Computed values

AuBa<sub>2</sub>O<sub>4</sub>Sc [P4/mmm] | MACE-MPA-0 (machine-learned potential) (remark: without LO-TO splitting) | highest Γ-point phonon frequency 605 1/cm
Ca3BiBrCl2 [P4/mmm] | LDA | hole effective mass m<sub>h</sub>* harmonically averaged over directions 0.299 mₑ
Al<sub>5</sub>Ir<sub>2</sub>Rh<sub>3</sub> [P4/mmm] | GGA-PBEsol | incompressibility 226 GPa
I<sub>6</sub>LiNaSn<sub>2</sub> [R3] | HISS+SOC | computed bandgap 2.52 eV
Hf<sub>2</sub>N<sub>2</sub>S [Immm] | r²SCAN | atomic volume 16.4 A^3/atom
V3N2 [R-3c] | HISS+SOC | mean density of states in a window of roughly ±0.2 eV centred on E<sub>F</sub> 0.465 states/eV per atom
AlBaCu<sub>2</sub> [R-3m] | PET-MAD-S 1.6 (machine-learned potential) | lowest zone-center optical phonon frequency (negative if imaginary) 52.00 1/cm
Mg<sub>3</sub>O<sub>2</sub>S<sub>2</sub>Zn [C2] | r²SCAN | ΔH<sub>f</sub> -1.95 eV per atom
Sc4PdNi2Cu [R-3m], -0.5% biaxial strain in the (10-10) plane | r²SCAN | atomic volume 16.4 A^3/atom
RuCu2Ti [F-43m] | PET-OMat-S (machine-learned potential) | lowest zone-center optical phonon frequency (negative if imaginary) 149.2 1/cm
BrClCuLi<sub>4</sub>N [Imm2] | r²SCAN (remark: doubtful) | hole effective mass m<sub>h</sub>* harmonically averaged over directions 1.119 mₑ
CuRh<sub>2</sub>Zn [I-4m2], same cell size and shape as IrRh<sub>2</sub>Zn | GGA-PBEsol | mean density of states in a window of roughly ±0.2 eV centred on E<sub>F</sub> 1.237 states/eV per atom | mean Fermi speed 1.902 10⁵ m/s | spin polarisation in the vicinity of the Fermi level -6.81 % | largest local spin magnetic moment μ<sub>spin</sub> 0.263 Bohr magnetons | ω<sub>p</sub> ∥ c 3.082 eV | ⟨ρλ⟩ (orientational average) 11.14 10⁻¹⁶ Ω m²